[GGA-PBEsol] Cu₂LaAs₂ (Fmmm, #69): V/N = 18.1 Å³ per atom
[GGA-PBEsol] Mo₂Ti₂N₃ (I4/mmm, #139): V/N = 10.5 Å³ per atom